DFT results

[r²SCAN] LaAg2Al10 [Fmmm, No. 69]: nearest neighbours (Al–Al) = 2.67 Å, nearest neighbours (Ag–Ag) = 2.68 Å, nearest neighbours (La–Al) = 3.33 Å
[r²SCAN] La4Ir3 [I-43d, No. 220]: nearest neighbours (La–Ir) = 2.87 Å
[r²SCAN] Ti10AlSb5 [I422, No. 97]: nearest neighbours (Al–Sb) = 2.64 Å, nearest neighbours (Ti–Ti) = 2.64 Å, nearest neighbours (Ti–Sb) = 2.76 Å, nearest neighbours (Ti–Al) = 2.77 Å
[r²SCAN] Ni5Ga4Al [P4/mmm, No. 123]: nearest neighbours (Ni–Al) = 2.48 Å, nearest neighbours (Ni–Ga) = 2.49 Å
[r²SCAN] Sc3Ag2In [P4/mmm]: nearest neighbours (Sc–Ag) = 2.94 Å, nearest neighbours (Sc–In) = 3.08 Å
[r²SCAN] AcSc(BO3)2 [R-3, No. 148]: nearest neighbours (B–O) = 1.37 Å, nearest neighbours (Sc–O) = 2.10 Å, nearest neighbours (Ac–O) = 2.57 Å
[r²SCAN+rVV10] Ta2VS6 [C2/m, No. 12]: nearest neighbours (Ta–S) = 2.32 Å, nearest neighbours (V–S) = 2.44 Å
[r²SCAN] LaSc2O4 [Cmcm]: nearest neighbours (Sc–O) = 2.09 Å, nearest neighbours (La–O) = 2.43 Å